DFT results

We ran GGA-PBE on LiPd3 (Pm-3m) and found that its density is 9.26 g/cm^3, its energy above the convex hull of competing phases is -4 meV/atom, its crystal binding energy relative to isolated atoms is 3.45 eV/atom and its DOS(E_F) is 1.14 per eV per atom.